Simulation summary

When ordered Sn0.25Si0.25Ge0.5 in R3m (ε_biax = -1% in the (10-10) plane) is calculated with DFT (PBEsol), the lattice constant c is 20.06 Å, the density is 4.949 g cm⁻³, the mean nearest-neighbour distance is 2.451 Å, the shortest Ge nearest-neighbour distance is 2.381 Å, the longest Ge–neighbour distance in the first coordination sphere is 2.625 Å and the relative change in the (10-10) interplanar spacing is 0.654 %.